Computed values

Within r2SCAN, the neutral scandium vacancy in Sc3NiGa3Si2 in P31m, no. 157 (27-atom simulation cell, with respect to the elemental phases) is found to have a formation energy of 2.65 eV.